Calculated properties

LAK with a full core hole on r²SCAN geometries predicts that an O atom (neighbours Ga at 1.81 Å (which has 4 O), Ga at 1.91 Å (4 O), Ga at 2.01 Å (6 O); 3.63 Å from the defect) at an O vacancy (charge 0; the missing O was bonded to 3 Ga; nearest metals Ga at 1.4 Å, Ga at 1.8 Å, Ga at 2.2 Å, Ga at 3.4 Å and Ga at 3.4 Å) in non-crystalline In-Ga oxide of metal composition In:Ga = 1:5 (1 eV broadening applied, energy calibrant: measured ZnO peak) (remark: not checked against measurements; a learned potential made the glass) has a peak cross-section of the O K-edge absorption (1st of 4 peaks) of 1.11 Mb, a peak cross-section of the O K-edge absorption (2nd of 4 peaks) of 0.69 Mb, a peak cross-section of the O K-edge absorption (3rd of 4 peaks) of 1.19 Mb and a peak cross-section of the O K-edge absorption (4th of 4 peaks) of 0.56 Mb.

r²SCAN with a full core hole gives an O atom (neighbours Ga at 1.85 Å (which has 4 O), Zn at 2.01 Å (4 O), In at 2.13 Å (6 O), Zn at 2.28 Å (4 O)) in amorphous 1:4:1 indium-gallium-zinc oxide (quenched sample no. 1, free of defects, convolved with a 1 eV broadening function, energies calibrated on the observed peak of ZnO) (remark: not checked against measurements; a learned potential made the glass) a peak cross-section of the O K-edge absorption (1st of 3 peaks) of 1.10 Mb, a peak cross-section of the O K-edge absorption (2nd of 3 peaks) of 1.00 Mb and a peak cross-section of the O K-edge absorption (3rd of 3 peaks) of 0.57 Mb.

LAK with a full core hole on r²SCAN geometries gives an O atom (neighbours Ga at 1.94 Å (which has 5 O), In at 2.05 Å (4 O), In at 2.17 Å (6 O), In at 2.34 Å (6 O)) in amorphous 2:2:1 indium-gallium-zinc oxide (quenched sample no. 7, free of defects, convolved with a 1 eV broadening function, energies calibrated on the observed peak of ZnO) (remark: not checked against measurements; a learned potential made the glass) a peak cross-section of the O K-edge absorption (1st of 2 peaks) of 0.73 Mb and a peak cross-section of the O K-edge absorption (2nd of 2 peaks) of 0.90 Mb.

r²SCAN with half a core hole predicts that an O atom (neighbours In at 2.00 Å (which has 5 O), In at 2.07 Å (5 O), In at 2.12 Å (5 O)) in In2O3 with an amorphous structure (quenched sample no. 5, free of defects, convolved with a 1 eV broadening function, energies calibrated on the observed peak of ZnO) (remark: not checked against measurements; a learned potential made the glass) has a peak cross-section of the O K-edge absorption (1st of 4 peaks) of 1.25 Mb, a peak cross-section of the O K-edge absorption (2nd of 4 peaks) of 0.62 Mb, a peak cross-section of the O K-edge absorption (3rd of 4 peaks) of 0.94 Mb and a peak cross-section of the O K-edge absorption (4th of 4 peaks) of 0.47 Mb.

LAK with a full core hole on r²SCAN geometries predicts that an O atom (neighbours Zn at 1.92 Å (which has 4 O), Zn at 1.99 Å (4 O), Zn at 2.06 Å (4 O), In at 2.28 Å (6 O)) in non-crystalline In-Zn oxide of metal composition In:Zn = 1:2 (quenched sample no. 5, free of defects, convolved with a 1 eV broadening function, energies calibrated on the observed peak of ZnO) (remark: not checked against measurements; a learned potential made the glass) has a peak cross-section of the O K-edge absorption (1st of 3 peaks) of 1.07 Mb, a peak cross-section of the O K-edge absorption (2nd of 3 peaks) of 0.72 Mb and a peak cross-section of the O K-edge absorption (3rd of 3 peaks) of 0.42 Mb.

r²SCAN with half a core hole predicts that an O atom (of a hydroxyl; neighbours Zn at 2.03 Å (which has 5 O), Zn at 2.06 Å (4 O), In at 2.33 Å (6 O); H at 0.997 Å; 1.0 Å from the defect) at interstitial H (charge +1; as a hydroxyl; nearest metals Zn at 2.4 Å, In at 2.5 Å, Zn at 2.5 Å, In at 2.6 Å and Zn at 2.7 Å) in amorphous 1:1:4 indium-gallium-zinc oxide (1 eV broadening applied, energy calibrant: measured ZnO peak) (remark: not checked against measurements; a learned potential made the glass; includes a lasting rearrangement of the glass) has a peak cross-section of the O K-edge absorption (the only peak) of 1.50 Mb.

LAK with a full core hole on r²SCAN geometries predicts that an O atom (neighbours Ga at 1.85 Å (which has 4 O), Ga at 1.89 Å (4 O), Ga at 1.98 Å (5 O), In at 2.49 Å (6 O); 2.43 Å from the defect) at an O vacancy (charge +2; the missing O was bonded to 1 In, 2 Ga and 1 Zn; nearest metals In at 2.0 Å, Ga at 2.3 Å, Zn at 2.4 Å, Ga at 2.4 Å and In at 2.7 Å) in amorphous 1:3:2 indium-gallium-zinc oxide (1 eV broadening applied, energy calibrant: measured ZnO peak) (remark: not checked against measurements; a learned potential made the glass; includes a lasting rearrangement of the glass) has a peak cross-section of the O K-edge absorption (1st of 3 peaks) of 1.22 Mb, a peak cross-section of the O K-edge absorption (2nd of 3 peaks) of 0.94 Mb and a peak cross-section of the O K-edge absorption (3rd of 3 peaks) of 0.67 Mb.

r²SCAN with a full core hole predicts that an O atom (neighbours Ga at 1.82 Å (which has 5 O), Zn at 1.95 Å (5 O), In at 2.21 Å (6 O)) in amorphous 3:1:1 indium-gallium-zinc oxide (quenched sample no. 7, free of defects, convolved with a 1 eV broadening function, energies calibrated on the observed peak of ZnO) (remark: not checked against measurements; a learned potential made the glass) has a peak cross-section of the O K-edge absorption (1st of 3 peaks) of 1.16 Mb, a peak cross-section of the O K-edge absorption (2nd of 3 peaks) of 0.64 Mb and a peak cross-section of the O K-edge absorption (3rd of 3 peaks) of 0.67 Mb.

r²SCAN with half a core hole predicts that an O atom (neighbours Ga at 1.89 Å (which has 4 O), Ga at 1.92 Å (4 O), Zn at 2.04 Å (4 O), Zn at 2.06 Å (4 O)) in non-crystalline Ga-Zn oxide of metal composition Ga:Zn = 1:2 (quenched sample no. 3, free of defects, convolved with a 1 eV broadening function, energies calibrated on the observed peak of ZnO) (remark: not checked against measurements; a learned potential made the glass) has a peak cross-section of the O K-edge absorption (the only peak) of 1.68 Mb.

r²SCAN with half a core hole predicts that an O atom (neighbours Zn at 1.92 Å (which has 4 O), Zn at 2.01 Å (4 O), Zn at 2.07 Å (4 O), Zn at 2.12 Å (5 O)) in non-crystalline In-Zn oxide of metal composition In:Zn = 1:5 (quenched sample no. 6, free of defects, convolved with a 1 eV broadening function, energies calibrated on the observed peak of ZnO) (remark: not checked against measurements; a learned potential made the glass) has a peak cross-section of the O K-edge absorption (1st of 4 peaks) of 1.31 Mb, a peak cross-section of the O K-edge absorption (2nd of 4 peaks) of 0.82 Mb, a peak cross-section of the O K-edge absorption (3rd of 4 peaks) of 0.52 Mb and a peak cross-section of the O K-edge absorption (4th of 4 peaks) of 0.55 Mb.

r²SCAN with a full core hole predicts that an O atom (neighbours Zn at 1.89 Å (which has 4 O), In at 2.11 Å (6 O), In at 2.18 Å (6 O), In at 2.27 Å (6 O)) in amorphous In-Zn oxide (In:Zn = 2:1) (defect-free, quenched sample 7, 1 eV broadening, energy scale calibrated to ZnO's measured peak) (remark: not checked against measurements; a learned potential made the glass) has a peak cross-section of the O K-edge absorption (1st of 3 peaks) of 0.83 Mb, a peak cross-section of the O K-edge absorption (2nd of 3 peaks) of 1.08 Mb and a peak cross-section of the O K-edge absorption (3rd of 3 peaks) of 0.45 Mb.

r²SCAN with a full core hole predicts that an O atom (neighbours Zn at 1.90 Å (which has 3 O), Zn at 1.92 Å (3 O), Zn at 1.97 Å (4 O), Zn at 2.08 Å (4 O); 2.61 Å from the defect) at an O vacancy (charge +2; the missing O was bonded to 1 Ga and 3 Zn; nearest metals Zn at 2.3 Å, Zn at 2.4 Å, Ga at 2.7 Å, Zn at 2.7 Å and Zn at 3.2 Å) in non-crystalline Ga-Zn oxide of metal composition Ga:Zn = 1:5 (1 eV broadening applied, energy calibrant: measured ZnO peak) (remark: not checked against measurements; a learned potential made the glass) has a peak cross-section of the O K-edge absorption (1st of 2 peaks) of 1.47 Mb and a peak cross-section of the O K-edge absorption (2nd of 2 peaks) of 0.42 Mb.

r²SCAN with half a core hole gives an O atom (of a hydroxyl; neighbours Zn at 2.10 Å (which has 4 O), In at 2.18 Å (6 O), In at 2.35 Å (5 O); H at 0.996 Å; 1.0 Å from the defect) at interstitial H (charge +1; as a hydroxyl; nearest metals Zn at 2.2 Å, Zn at 2.5 Å, In at 2.6 Å, In at 2.8 Å and In at 2.8 Å) in amorphous 1:1:2 indium-gallium-zinc oxide (1 eV broadening applied, energy calibrant: measured ZnO peak) (remark: not checked against measurements; a learned potential made the glass) a peak cross-section of the O K-edge absorption (the only peak) of 1.52 Mb.

LAK with a full core hole on r²SCAN geometries predicts that an O atom (neighbours Ga at 1.85 Å (which has 4 O), In at 2.02 Å (5 O), Zn at 2.07 Å (4 O)) in underdense amorphous InGaZnO4 of density 4.75 g/cm³ (quenched sample no. 7, free of defects, convolved with a 1 eV broadening function, energies calibrated on the observed peak of ZnO) (remark: not checked against measurements; a learned potential made the glass) has a peak cross-section of the O K-edge absorption (1st of 2 peaks) of 1.03 Mb and a peak cross-section of the O K-edge absorption (2nd of 2 peaks) of 0.67 Mb.

LAK with a full core hole on r²SCAN geometries predicts that an O atom (neighbours Zn at 2.04 Å (which has 5 O), Zn at 2.07 Å (4 O), In at 2.08 Å (5 O), Zn at 2.15 Å (4 O); 2.41 Å from the defect) at an O vacancy (charge +2; the missing O was bonded to 1 In and 3 Zn; nearest metals Zn at 2.2 Å, Zn at 2.2 Å, Zn at 2.3 Å, In at 2.4 Å and Zn at 3.0 Å) in amorphous 1:3:6 indium-gallium-zinc oxide (1 eV broadening applied, energy calibrant: measured ZnO peak) (remark: not checked against measurements; a learned potential made the glass; includes a lasting rearrangement of the glass) has a peak cross-section of the O K-edge absorption (1st of 4 peaks) of 1.11 Mb, a peak cross-section of the O K-edge absorption (2nd of 4 peaks) of 0.71 Mb, a peak cross-section of the O K-edge absorption (3rd of 4 peaks) of 0.58 Mb and a peak cross-section of the O K-edge absorption (4th of 4 peaks) of 0.44 Mb.

r²SCAN with a full core hole predicts that an O atom (neighbours Ga at 1.83 Å (which has 4 O), Zn at 1.96 Å (4 O), Zn at 2.00 Å (4 O)) in amorphous Ga-Zn oxide (Ga:Zn = 2:1) (defect-free, quenched sample 4, 1 eV broadening, energy scale calibrated to ZnO's measured peak) (remark: not checked against measurements; a learned potential made the glass) has a peak cross-section of the O K-edge absorption (1st of 2 peaks) of 1.26 Mb and a peak cross-section of the O K-edge absorption (2nd of 2 peaks) of 0.84 Mb.